DFT results

1. monolayer WSe2 with an adsorbed Pd_3 cluster, lowest heaped or upright form: r2SCAN+rVV10 shortest intracluster Pd–Pd distance 2.50 Å, shortest distance to a surface Se atom 2.44 Å, net atomic charge summed over the cluster, Bader method 0.00 e, Σm_Hirshfeld over the cluster atoms (spin only) 1.6 μB, cluster adhesion energy referenced to the unrelaxed gas-phase cluster in its supported shape (positive means bound) 2.40 eV
2. 2-atom Pd cluster on the bare TiN(100) surface, lowest flat-lying form: r2SCAN+rVV10 shortest intracluster Pd–Pd distance 2.65 Å, shortest distance to a surface N atom 2.04 Å, net atomic charge summed over the cluster, Bader method -0.65 e, Σm_Hirshfeld over the cluster atoms (spin only) 0.0 μB, cluster adhesion energy referenced to the unrelaxed gas-phase cluster in its supported shape (positive means bound) 4.90 eV